DFT results

Within r²SCAN + Landauer transport, the Co-rich antiphase boundary on (1 1 1) with displacement vector 1/2[1 0 0] in fluorite CoSi2 (remark: this method missed its lab check on pure metals' clean boundaries) is found to have a RA product of 1.48 fΩ m², a mean reflection coefficient for electrons of 55.1 % and a conductance per area from the Landauer formula of 0.3715 ×10¹⁵ S/m². Within DD-RSH-CAM, Cd on W's site in 2H-WS2 (space group P63/mmc) is found to have a shortest Cd–S bond length, q = 0 of 2.58 Å, a displacement of Cd from the lattice site in charge state 0 of 0.12 Å, a shortest Cd–S bond length, q = -1 of 2.58 Å and a displacement of Cd from the lattice site in charge state -1 of 0.07 Å.